Calculated properties

formula & space group & method & remark & result \\
\hline
Ba2TiGe2O8 & Cmm2 & BLYP & of the electrons alone, at long wavelengths & index of refraction 1.84; birefringence Δn 0.0471 \\
Na2CdSnS4 & C2 & optB88-vdW & - & volume 26.8 Å^3/atom \\